Compound, System, Functional, Remark, Result
bare β-Si3N4(0001), "Cl atom (bonded to Hf) of intact adsorbed HfCl4, coverage 0.67 per nm²", PBEsol ΔSCF on r2SCAN+rVV10 geometries, "not checked against measurements; the surface is metastable, as it has a lower form; partly dissociated, with a bond stretched by over 18%", core-level Cl 2p3/2 binding-energy shift (relative to Cl bonded to Hf in gaseous HfCl4) -2.28 eV
bare amorphous InGaZnO4, "Cl atom (bonded to Al, and to In of the surface) of intact adsorbed AlCl3, coverage 0.86 per nm²", HSE06 ΔSCF on r2SCAN+rVV10 geometries, "not checked against measurements; one small patch, and a learned potential made the glass", core-level Cl 2p3/2 binding-energy shift (relative to Cl bonded to Al in gaseous AlCl3) -1.63 eV
"clean NiSi(010) (Pnma setting, b the shortest axis)", "Cl atom (bonded to Hf, and to Ni of the surface; one of 2 alike) of intact adsorbed HfCl4, 0.89 nm⁻² coverage", r2SCAN ΔSCF on r2SCAN+rVV10 geometries, "not checked against measurements; the thin slab distorts; the surface is metastable, as it has a lower form", "core-level Cl 2p3/2 binding-energy shift (relative to Cl bonded to Hf in gaseous HfCl4, after adding the adsorbate-free surface's work function) -2.45 eV; initial-state part of the Cl 2p3/2 shift (relative to Cl bonded to Hf in gaseous HfCl4, after adding the adsorbate-free surface's work function) -0.16 eV; final-state (screening) part of the Cl 2p3/2 shift (relative to Cl bonded to Hf in gaseous HfCl4, after adding the adsorbate-free surface's work function) -2.29 eV"
amorphous SiO2 with 4.1 OH per nm², "Cl atom (in Cl3Ta; bonded to Ta; accepting an H bond from O; Cl-Ta 2.37 Å) of the adsorbed product of the step O-H* + O-TaCl4* → (O)2TaCl3* + HCl (earlier: TaCl5 binds at O-H and loses Cl as HCl), coverage 0.69 per nm²", PBEsol ΔSCF on r2SCAN+rVV10 geometries, "not checked against measurements; one small patch, and a learned potential made the glass; the surface is metastable, as it has a lower form; the product may have lower forms", "core-level Cl 2p3/2 binding-energy shift (relative to Cl bonded to Ta in gaseous TaCl5, the mean over its unlike such atoms) -1.12 eV"
clean NiAl(110), "Cl atom (in Cl4W; bonded to W, and to Al of the surface; one of 4 alike) of reacted WCl6 (split into Cl4W (on Al and Ni) and 2 × Cl (on Al and Ni)), 1.08 nm⁻² coverage", RPBE ΔSCF on r2SCAN+rVV10 geometries, not checked against measurements; other products may be lower, "core-level Cl 2p3/2 binding-energy shift (relative to Cl bonded to W in gaseous WCl6, after adding the adsorbate-free surface's work function) -2.10 eV"
uncovered (0001) face of ruthenium, "Cl atom (in Cl3Hf; bonded to Hf, and to Ru of the surface; one of 2 alike) of the adsorbed product of the step HfCl4 → HfCl3* + Cl*, 0.99 nm⁻² coverage", PBEsol ΔSCF on r2SCAN+rVV10 geometries, not checked against measurements; the product may have lower forms, "core-level Cl 2p3/2 binding-energy shift (relative to Cl bonded to Hf in gaseous HfCl4, after adding the adsorbate-free surface's work function) -1.83 eV"
bare Ir(111), "Cl atom (in Cl2Si; bonded to Si) of reacted SiHCl3 (split into Cl2Si (on Ir), H (on Ir) and Cl (on Ir)), coverage 0.98 per nm²", PBEsol ΔSCF on r2SCAN+rVV10 geometries, not checked against measurements; other products may be lower, "core-level Cl 2p3/2 binding-energy shift (relative to Cl bonded to Si in gaseous SiHCl3, after adding the adsorbate-free surface's work function) -1.87 eV"
uncovered (0001) face of cobalt, "Cl atom (bonded to 3 Co of the surface) of the adsorbed product of the step HfCl4 → HfCl3* + Cl*, 1.19 nm⁻² coverage", RPBE ΔSCF on r2SCAN+rVV10 geometries, not checked against measurements; the product may have lower forms, "core-level Cl 2p3/2 binding-energy shift (relative to Cl bonded to Hf in gaseous HfCl4, after adding the adsorbate-free surface's work function) -2.58 eV"
Mo(110) with half a monolayer of O adsorbed at three-fold hollows in a (2×1) pattern, "Cl atom (in Cl2Ti; bonded to Ti, and to Mo of the surface) of reacted TiCl4 (split into Cl2Ti (on Mo and O) and 2 × Cl (on Mo)), 0.89 nm⁻² coverage", RPBE ΔSCF on r2SCAN+rVV10 geometries, not checked against measurements; other products may be lower, "core-level Cl 2p3/2 binding-energy shift (relative to Cl bonded to Ti in gaseous TiCl4, after adding the adsorbate-free surface's work function) -2.00 eV"
clean RuAl(110), "Cl atom (bonded to 2 Al and 2 Ru of the surface) of reacted PCl3 (split into P (on Al and Ru) and 3 × Cl (on Al and Ru)), 1.00 nm⁻² coverage", r2SCAN ΔSCF on r2SCAN+rVV10 geometries, not checked against measurements; other products may be lower, "core-level Cl 2p3/2 binding-energy shift (relative to Cl bonded to P in gaseous PCl3, after adding the adsorbate-free surface's work function) -2.70 eV; initial-state part of the Cl 2p3/2 shift (relative to Cl bonded to P in gaseous PCl3, after adding the adsorbate-free surface's work function) 0.30 eV; final-state (screening) part of the Cl 2p3/2 shift (relative to Cl bonded to P in gaseous PCl3, after adding the adsorbate-free surface's work function) -3.00 eV"
"H/Si0.5Ge0.5(100)-(2×1) with two H per dimer, one on each atom", "Cl atom (bonded to Ge of the surface) of reacted SOCl2 (split into ClOS (on Si) and Cl (on Ge)), 0.82 nm⁻² coverage", PBEsol ΔSCF on r2SCAN+rVV10 geometries, not checked against measurements; one random arrangement of the alloy; other products may be lower, core-level Cl 2p3/2 binding-energy shift (relative to Cl bonded to S in gaseous SOCl2) -3.10 eV
uncovered (111) face of rhodium, "Cl atom (bonded to Nb) of intact adsorbed NbCl5, 1.01 nm⁻² coverage", RPBE ΔSCF on r2SCAN+rVV10 geometries, "not checked against measurements; at best metastable, as a reacted form is lower; a charge-transfer final state, so the main line may lie higher", "core-level Cl 2p3/2 binding-energy shift (relative to Cl bonded to Nb in gaseous NbCl5, 2.27 Å from its heavy neighbour, after adding the adsorbate-free surface's work function) -3.46 eV"